DFT results

formula & space group & case & functional & remark & result \\
\hline
ScCu2Si2 & I4/mmm & - & r2SCAN + Boltzmann transport & this method missed its lab check & EMFP at 295 K, ∥ a (ρλ product / phonon-limited resistivity) 19.7 nm; electron mean free path in the c direction at 295 K, as the ρλ product over the electron-phonon resistivity 17.7 nm; current-weighted electron mean free path along the a axis at 295 K 20.9 nm; λ_e along c (current-weighted, T = 295 K) 17.9 nm \\
initially clean (0001) facet of α-phase Al2O3 with HF adsorbed to a surface density of 0.7 × 10¹⁴ molecules/cm² & - & reaction HF(g) → HF(surface, split or whole), lateral cell area of 1.37 nm² & HSE06//r2SCAN+rVV10 & not checked against measurements & mean reaction energy between zero coverage and this coverage -2.26 eV \\
gaseous CF3COF & - & name: trifluoroacetyl fluoride & r2SCAN-D4//ωB97X-D3(BJ) & - & adiabatic ionization energy (AIE) 11.82 eV \\
cyclo[CH2CH2CH2CH2CH2]* → cyclo[CH2CH2CH2CH2CH]* + H* on Ru(10-15) & - & - & harmonic transition-state theory on RPBE//rev-vdW-DF2 & the reactant is unbound in this method, so this means little & base-10 logarithm of the forward reaction rate constant in s⁻¹ at 200 °C 9.4; base-10 logarithm of the forward reaction rate constant in s⁻¹ at 300 °C 9.9; base-10 logarithm of the forward reaction rate constant in s⁻¹ at 400 °C 10.3 \\
W(CO)5(ads) → W(CO)4(ads) + CO(ads) on W(110) & - & - & RPBE//rev-vdW-DF2 & - & transition-state energy relative to the adsorbed reactant 0.05 eV \\
gaseous Rh(C2H4)(CO) & - & name: carbonyl(ethylene)rhodium & ωB97M-V//ωB97X-D3(BJ) & - & Rh 4d contribution to the orbital from which the electron is removed in vertical ionisation 98 %; r_rms (ionized orbital, vertical ionization) 1.0 Å \\
wurtzite GaN doped with 25% Sc on the cation sites, with the dopants aligned in continuous columns along the c axis & - & Ga36Sc12N48 supercell, cell shape and volume relaxed to zero stress & r2SCAN+rVV10 & not checked against measurements & static k value perpendicular to the c-axis at fixed strain 10.42; static dielectric constant along c at fixed strain 12.12 \\
hydroxylated monoclinic HfO2(-111), with 2.3 terminal OH and 2.3 bridging OH per nm² & - & surface Hf atom (bonded to 6 O, and to O of the adsorbate; 1.6 Å below the adsorbate-free surface's top heavy atom; one of 2 alike) beside the adsorbed product of the step O-H* + Hf(OiPr)4 → O-Hf(OiPr)3* + iPrOH, coverage 0.76 per nm² & PBEsol ΔSCF on r2SCAN+rVV10 geometries & its lab check passed, but had no case like this; its calibration, in a metal, may not carry over; the product may have lower forms; less sure for a transition metal in a compound & Hf 4f7/2 core-level binding energy (CLBE, from the surface's pre-adsorption vacuum level, aligned to one measured peak) 21.11 eV \\